{"formula": "brannerite-type MgV2O6", "sg": "C2/m", "case": "(001) surface", "xc": "r²SCAN+U+rVV10", "VBM depth below vacuum [eV]": 7.35}
{"formula": "Cs2K2PdTe2Cl2", "sg": "#55", "case": "(110)-oriented surface", "xc": "r²SCAN+rVV10", "VBM depth below vacuum [eV]": 2.75}
{"formula": "K2MoO4", "sg": "#12", "case": "(001)-oriented surface", "xc": "r²SCAN+rVV10", "VBM depth below vacuum [eV]": 6.89}
{"formula": "sulvanite-type Cu3TaSe4", "case": "(100)-oriented surface", "xc": "r²SCAN", "VBM depth below vacuum [eV]": 4.68}
{"formula": "NaY2Al7C7", "sg": "P63/mmc", "case": "(0001) surface", "xc": "r²SCAN", "VBM depth below vacuum [eV]": 1.61}
{"formula": "ThH2S", "sg": "Pmmn", "case": "(011) surface", "xc": "r²SCAN", "VBM depth below vacuum [eV]": 6.19}
{"formula": "layered perovskite RbLaTa2O7", "case": "(001)-oriented surface", "xc": "r²SCAN", "VBM depth below vacuum [eV]": 4.73}
{"formula": "LiTlSe2", "sg": "#122", "case": "(110)-oriented surface", "xc": "r²SCAN", "VBM depth below vacuum [eV]": 6.15}
{"formula": "Cu2GaBTe4", "sg": "#121", "case": "(102)-oriented surface", "xc": "r²SCAN+rVV10", "VBM depth below vacuum [eV]": 4.76}
{"formula": "TlInO2", "sg": "#166", "case": "(0001)-oriented surface", "xc": "r²SCAN", "VBM depth below vacuum [eV]": 5.09}
{"formula": "Cu2SiS3", "sg": "#44", "case": "(100)-oriented surface", "xc": "r²SCAN", "VBM depth below vacuum [eV]": 5.43}
{"formula": "Ba3Zn2(BO3)3F", "sg": "Pnma", "case": "(100) surface", "xc": "r²SCAN", "VBM depth below vacuum [eV]": 4.98}
{"formula": "Y3BiO7", "sg": "#63", "case": "(011)-oriented surface", "xc": "r²SCAN", "VBM depth below vacuum [eV]": 6.09}
{"formula": "NaLiTlMgSbSe4", "sg": "#186", "case": "(10-10)-oriented surface", "xc": "r²SCAN", "VBM depth below vacuum [eV]": 4.55}
{"formula": "LiInHf2S6", "sg": "#141", "case": "(001)-oriented surface", "xc": "r²SCAN+rVV10", "VBM depth below vacuum [eV]": 6.25}
{"formula": "LiCrF6", "sg": "#33", "case": "(210)-oriented surface", "xc": "r²SCAN+U+rVV10", "VBM depth below vacuum [eV]": 8.99}